Calculated properties

formula, system, theory, remark, result
complexation of [SnCl3(OH)(H2O)2] by Cl⁻ in water that consumes H⁺ and yields [SnCl4(H2O)2] plus H2O, -, ωB97M-V/SMD//B3LYP-D4 with 12 explicit outer waters plus a DLPNO-CCSD(T) correction found without them, "not checked against measurements, and ωB97M-V/SMD's mean absolute error on binding constants is 1.8 log units", log10 of the equilibrium constant at 25 °C 1.9
aqueous complexation of [SbF(OH)2(H2O)] by HF to produce [SbF2(OH)(H2O)2], -, ωB97M-V/SMD//B3LYP-D4 with no outer waters, "not checked against measurements, and ωB97M-V/SMD's mean absolute error on binding constants is 8.1 log units", log10 of the equilibrium constant at 25 °C 4.2; standard Gibbs energy of reaction at 25 °C -24.1 kJ/mol
the aqueous equilibrium [NbO(OH)3(H2O)2] + C6H6O2 ⇌ [NbO(C6H5O2)(OH)2(H2O)] + 2 H2O, "ligand, in any protonation state: catecholate", ωB97M-V/SMD//B3LYP-D4 with 12 explicit outer waters, "not checked against measurements, and ωB97M-V/SMD's mean absolute error on binding constants is 1.8 log units", log10 of the equilibrium constant at 25 °C 4.3; standard Gibbs energy of reaction at 25 °C -24.8 kJ/mol
formation of [MoO2(C4H5O6)(OH)(H2O)] and H2O from [MoO2(OH)2(H2O)] and C4H6O6 in aqueous solution, "ligand, in any protonation state: L-tartrate", LC-ωPBE-D3(BJ)/SMD//B3LYP-D4 with no outer waters, "not checked against measurements, and ωB97M-V/SMD's mean absolute error on binding constants is 8.1 log units", log10 of the equilibrium constant at 25 °C 2.7
ligand exchange [Ti(OH)4(H2O)2] + C6H9N3O2 → [Ti(C6H8N3O2)(OH)3] + 3 H2O in water, "ligand, in any protonation state: L-histidinate", ωB97M-V/C-PCM//B3LYP-D4 with no outer waters, "not checked against measurements, and ωB97M-V/SMD's mean absolute error on binding constants is 8.1 log units", log10 of the equilibrium constant at 25 °C 15.4
ligand exchange [MoO2(C6H5O2)(OH)(H2O)] + C6H6O2 → [MoO2(C6H5O2)2] + 2 H2O in water, "ligand, in any protonation state: catecholate", PBE0-D3(BJ)/SMD//B3LYP-D4 with 12 explicit outer waters, "not checked against measurements, and ωB97M-V/SMD's mean absolute error on binding constants is 1.8 log units", log10 of the equilibrium constant at 25 °C 0.5
formation of [TiF2(OH)2(H2O)2] and H2O from [TiF(OH)3(H2O)2] and HF in aqueous solution, -, LC-ωPBE-D3(BJ)/SMD//B3LYP-D4 with no outer waters, "not checked against measurements, and ωB97M-V/SMD's mean absolute error on binding constants is 8.1 log units", log10 of the equilibrium constant at 25 °C 10.9
reaction [NbOF2(OH)2(H2O)]⁻ + HF ⇌ [NbOF3(OH)(H2O)]⁻ + H2O in aqueous solution, -, ωB97M-V/C-PCM//B3LYP-D4 with no outer waters, "not checked against measurements, and ωB97M-V/SMD's mean absolute error on binding constants is 8.1 log units", log10 of the equilibrium constant at 25 °C 10.6
aqueous conversion of [SiO2(OH)2]²⁻ to [Si(C3H2O4)(OH)4]²⁻ by uptake of one neutral C3H4O4 molecule, "ligand, in any protonation state: malonate", PBE0-D3(BJ)/SMD//B3LYP-D4 with 12 explicit outer waters, "not checked against measurements, and ωB97M-V/SMD's mean absolute error on binding constants is 1.8 log units; a species often fell apart among outer waters", log10 of the equilibrium constant at 25 °C 3.3
the aqueous equilibrium [TeO(OH)5]⁻ + C2H2O4 ⇌ [TeO(C2O4)(OH)3]⁻ + 2 H2O, "ligand, in any protonation state: oxalate", r2SCAN-D4/SMD//B3LYP-D4 with 12 explicit outer waters, "not checked against measurements, and ωB97M-V/SMD's mean absolute error on binding constants is 1.8 log units", log10 of the equilibrium constant at 25 °C 1.9
the aqueous equilibrium [WO2Cl(OH)2(H2O)]⁻ + Cl⁻ + H⁺ ⇌ [WO2Cl2(OH)(H2O)]⁻ + H2O, -, PBE0-D3(BJ)/SMD//B3LYP-D4 with 12 explicit outer waters, "not checked against measurements, and ωB97M-V/SMD's mean absolute error on binding constants is 1.8 log units", log10 of the equilibrium constant at 25 °C -4.3
complexation of [Zr(OH)4(H2O)2] by Cl⁻ in water that consumes H⁺ and yields [ZrCl(OH)3(H2O)2] plus H2O, -, DLPNO-CCSD(T)/CBS//B3LYP-D4 plus ωB97M-V/SMD solvation with no outer waters and a literature proton hydration energy, "not checked against measurements, and ωB97M-V/SMD's mean absolute error on binding constants is 8.1 log units", log10 of the equilibrium constant at 25 °C 12.9
conversion of aqueous [Hf(OH)6]²⁻ to [HfCl(OH)5]²⁻ and H2O by H⁺ and Cl⁻ ions, -, ωB97M-V/SMD//B3LYP-D4 with no outer waters and a literature proton hydration energy, "not checked against measurements, and ωB97M-V/SMD's mean absolute error on binding constants is 8.1 log units", log10 of the equilibrium constant at 25 °C 13.4; standard Gibbs energy of reaction at 25 °C -76.4 kJ/mol
aqueous conversion of [MoO4]²⁻ to [MoO3(C2H4NO2)(OH)]²⁻ by uptake of one neutral C2H5NO2 molecule, "ligand, in any protonation state: glycinate", PBE0-D3(BJ)/SMD//B3LYP-D4 with no outer waters, "not checked against measurements, and ωB97M-V/SMD's mean absolute error on binding constants is 8.1 log units", log10 of the equilibrium constant at 25 °C -3.8
[SbCl2(OH)2]⁻(aq) + Cl⁻(aq) + H⁺(aq) ⇌ [SbCl3(OH)]⁻(aq) + H2O, -, ωB97M-V/SMD//B3LYP-D4 with no outer waters and a literature proton hydration energy, "not checked against measurements, and ωB97M-V/SMD's mean absolute error on binding constants is 8.1 log units", log10 of the equilibrium constant at 25 °C 6.2; standard Gibbs energy of reaction at 25 °C -35.3 kJ/mol
formation of [Ta(O2)2(OH)(H2O)3] and H2O from [Ta(O2)(OH)3(H2O)2] and H2O2 in aqueous solution, "ligand, in any protonation state: peroxide", PBE0-D3(BJ)/SMD//B3LYP-D4 with 12 explicit outer waters, "not checked against measurements, and ωB97M-V/SMD's mean absolute error on binding constants is 1.8 log units", log10 of the equilibrium constant at 25 °C 6.1
complexation of [Hf(OH)4(H2O)2] by Cl⁻ in water that consumes H⁺ and yields [HfCl(OH)3(H2O)2] plus H2O, -, r2SCAN-D4/SMD//B3LYP-D4 with 12 explicit outer waters, "not checked against measurements, and ωB97M-V/SMD's mean absolute error on binding constants is 1.8 log units", log10 of the equilibrium constant at 25 °C 1.6
the aqueous equilibrium [Ge(OH)6]²⁻ + C3H4O4 ⇌ [Ge(C3H2O4)(OH)4]²⁻ + 2 H2O, "ligand, in any protonation state: malonate", DLPNO-CCSD(T)/CBS//B3LYP-D4 plus ωB97M-V/SMD solvation with no outer waters, "not checked against measurements, and ωB97M-V/SMD's mean absolute error on binding constants is 8.1 log units", log10 of the equilibrium constant at 25 °C 23.6
aqueous equilibrium [VOCl(OH)(H2O)3]⁺ + Cl⁻ + H⁺ ⇌ [VOCl2(H2O)3]⁺ + H2O, -, PBE0-D3(BJ)/SMD//B3LYP-D4 with 12 explicit outer waters, "not checked against measurements, and ωB97M-V/SMD's mean absolute error on binding constants is 1.8 log units", log10 of the equilibrium constant at 25 °C -7.2
formation of [VO(H3SiO4)(OH)2] and H2O from [VO(OH)3] and H4SiO4 in aqueous solution, "ligand, in any protonation state: silicate", DLPNO-CCSD(T)/CBS//B3LYP-D4 plus ωB97M-V/SMD solvation with no outer waters, "not checked against measurements, and ωB97M-V/SMD's mean absolute error on binding constants is 8.1 log units; a large T1 diagnostic", log10 of the equilibrium constant at 25 °C 1.1
reaction [VO2(OH)2]⁻ + H2O2 ⇌ [VO(O2)(OH)2]⁻ + H2O in aqueous solution, "ligand, in any protonation state: peroxide", DLPNO-CCSD(T)/CBS//B3LYP-D4 plus ωB97M-V/SMD solvation with no outer waters, "not checked against measurements, and ωB97M-V/SMD's mean absolute error on binding constants is 8.1 log units; a large T1 diagnostic", log10 of the equilibrium constant at 25 °C 4.0
exchange equilibrium [Sn(OH)6]^2- + H4SiO4 <=> [Sn(H3SiO4)(OH)5]^2- + H2O in aqueous medium, "ligand, in any protonation state: silicate", DLPNO-CCSD(T)/CBS//B3LYP-D4 plus ωB97M-V/SMD solvation with no outer waters, "not checked against measurements, and ωB97M-V/SMD's mean absolute error on binding constants is 8.1 log units", log10 of the equilibrium constant at 25 °C 5.9
ligand exchange [VO(O2)(OH)(H2O)3] + H2O2 → [VO(HO2)(O2)(H2O)] + 3 H2O in water, "ligand, in any protonation state: peroxide", DLPNO-CCSD(T)/CBS//B3LYP-D4 plus ωB97M-V/SMD solvation with no outer waters, "not checked against measurements, and ωB97M-V/SMD's mean absolute error on binding constants is 8.1 log units", log10 of the equilibrium constant at 25 °C 7.6
the aqueous equilibrium [SiO(OH)3]⁻ + C4H6O6 ⇌ [Si(C4H4O6)(OH)3]⁻ + H2O, "ligand, in any protonation state: L-tartrate", DLPNO-CCSD(T)/CBS//B3LYP-D4 plus ωB97M-V/SMD solvation with no outer waters, "not checked against measurements, and ωB97M-V/SMD's mean absolute error on binding constants is 8.1 log units", log10 of the equilibrium constant at 25 °C 10.8
the aqueous equilibrium [SiO2(OH)2]²⁻ + C2H6O2 ⇌ [SiO2(C2H5O2)(OH)]²⁻ + H2O, "ligand, in any protonation state: ethylene glycol", ωB97M-V/SMD//B3LYP-D4 with 12 explicit outer waters, "not checked against measurements, and ωB97M-V/SMD's mean absolute error on binding constants is 1.8 log units", log10 of the equilibrium constant at 25 °C 0.7; standard Gibbs energy of reaction at 25 °C -3.8 kJ/mol
formation of [Ge(C2H3O2)(C2H4O2)(OH)3] and H2O from [Ge(C2H3O2)(OH)3(H2O)] and C2H4O2 in aqueous solution, "ligand, in any protonation state: acetate", DLPNO-CCSD(T)/CBS//B3LYP-D4 plus ωB97M-V/SMD solvation with no outer waters, "not checked against measurements, and ωB97M-V/SMD's mean absolute error on binding constants is 8.1 log units", log10 of the equilibrium constant at 25 °C -0.6
reaction [Sb(OH)4]⁻ + H4SiO4 ⇌ [Sb(H2SiO4)(OH)2(H2O)]⁻ + H2O in aqueous solution, "ligand, in any protonation state: silicate", DLPNO-CCSD(T)/CBS//B3LYP-D4 plus ωB97M-V/SMD solvation with no outer waters, "not checked against measurements, and ωB97M-V/SMD's mean absolute error on binding constants is 8.1 log units", log10 of the equilibrium constant at 25 °C 3.1
the aqueous equilibrium [TiO(C3H2O4)(H2O)3] + C3H4O4 ⇌ [Ti(C3H3O4)2(OH)2(H2O)] + H2O, "ligand, in any protonation state: malonate", ωB97M-V/SMD//B3LYP-D4 with no outer waters, "not checked against measurements, and ωB97M-V/SMD's mean absolute error on binding constants is 8.1 log units", log10 of the equilibrium constant at 25 °C 0.5; standard Gibbs energy of reaction at 25 °C -2.7 kJ/mol
formation of [MoO(H2O2)(O2)2(H2O)] and H2O from [MoO(O2)2(H2O)2] and H2O2 in aqueous solution, "ligand, in any protonation state: peroxide", ωB97M-V/SMD//B3LYP-D4 with 12 explicit outer waters, "not checked against measurements, and ωB97M-V/SMD's mean absolute error on binding constants is 1.8 log units", log10 of the equilibrium constant at 25 °C -2.7; standard Gibbs energy of reaction at 25 °C 15.4 kJ/mol
the aqueous equilibrium [SnF3(OH)3]²⁻ + HF ⇌ [SnF4(OH)2]²⁻ + H2O, -, PBE0-D3(BJ)/SMD//B3LYP-D4 with no outer waters, "not checked against measurements, and ωB97M-V/SMD's mean absolute error on binding constants is 8.1 log units", log10 of the equilibrium constant at 25 °C 9.3
reaction [Si(C6H4O2)2(OH)2]²⁻ + C6H6O2 ⇌ [Si(C6H4O2)3]²⁻ + 2 H2O in aqueous solution, "ligand, in any protonation state: catecholate", ωB97M-V/C-PCM//B3LYP-D4 with no outer waters, "not checked against measurements, and ωB97M-V/SMD's mean absolute error on binding constants is 8.1 log units", log10 of the equilibrium constant at 25 °C 10.3
complexation of [TaCl(OH)4(H2O)] by Cl⁻ in water that consumes H⁺ and yields [TaCl2(OH)3(H2O)] plus H2O, -, PBE0-D3(BJ)/SMD//B3LYP-D4 with no outer waters and a literature proton hydration energy, "not checked against measurements, and ωB97M-V/SMD's mean absolute error on binding constants is 8.1 log units", log10 of the equilibrium constant at 25 °C 5.8